Calculated properties

According to r²SCAN+rVV10, initially bare Ru(10-10), after adsorbing 2.2 H per nm² (0.92 nm² cell) (remark: from a provisional projection; its electronic state is in doubt; r2SCAN+rVV10's magnetism here may be an artefact) has an arithmetic mean of the H-Ru ICOHP over added H atoms bonded to 2 Ru of -2.14 eV and an average covalent bond order ICOBI between H and Ru for newly added H bonded to 2 Ru of 0.33.